Simulation summary

Calculations on Al2STe2 (space group Imm2) with r2SCAN (remark: doubtful) yield an effective mass of electrons of 0.36 m_0.
Calculations on FrPdH (space group Cmcm, orthorhombic) with HSE06 yield an effective mass of electrons of 0.54 m_0.
With HSE06+D3(BJ), we obtain for AuNCO (space group Cmcm, orthorhombic) an effective mass of electrons of 0.37 m_0.
Calculations on GaBNAs (space group P6̄m2, hexagonal) with MS0 yield an effective mass of electrons of 0.12 m_0.